Computed values

When TcClF3 (P21, No. 4) is calculated with r2SCAN+rVV10, the atomic volume is 16.7 Å³ per atom.

We ran r2SCAN+rVV10 on Sc2S5 (P-1, No. 2) and found that its atomic volume is 22.9 Å³ per atom.

When CaLaThB3N6 (P-1) is calculated with r2SCAN+rVV10, the atomic volume is 12.3 Å³ per atom.

We ran r²SCAN on La2Zn2BN3 (Pmmn) and found that its atomic volume is 14.9 Å³ per atom.

We ran r²SCAN on SrLaCuN2 (Pnma, No. 62) and found that its atomic volume is 18.7 Å³ per atom.

When GeSb2S4 (R-3m, No. 166) is calculated with r2SCAN+rVV10, the atomic volume is 22.9 Å³ per atom.

When Tl4SiO4 (P42/n, No. 86) is calculated with r²SCAN, the atomic volume is 20.4 Å³ per atom.

We ran r2SCAN+rVV10 on SrRhAs (P213, No. 198) (no spin) and found that its atomic volume is 22.9 Å³ per atom.

We ran r²SCAN on Y9C (P63/mcm) and found that its atomic volume is 30.8 Å³ per atom.

We ran r²SCAN on CuMgMo2N3 (P3m1, No. 156) and found that its atomic volume is 10.2 Å³ per atom.

We ran r²SCAN on Na4CdOF4 (I4/mmm, No. 139) and found that its atomic volume is 12.3 Å³ per atom.

We ran r²SCAN on LaRhH6 (R-3m) (no spin) and found that its atomic volume is 9.6 Å³ per atom.

We ran HSE06 on ZrNb2O6 (P42/mnm, No. 136) and found that its atomic volume is 12.1 Å³ per atom.

When Y2GeTe4 (Imma, No. 74) is calculated with r2SCAN+rVV10, the atomic volume is 32.1 Å³ per atom.

When Mn6CoOs2 (C2/m, No. 12) is calculated with r²SCAN, the atomic volume is 13.2 Å³ per atom.

We ran r2SCAN+rVV10 on CrIr2O7 (Cmmm, No. 65) and found that its atomic volume is 11.0 Å³ per atom.